Computed values

formula & space group & theory & K0 [GPa] \\
\hline
NaSc(SeO₃)₂ & P3̄, trigonal & r2SCAN+rVV10 & 29 \\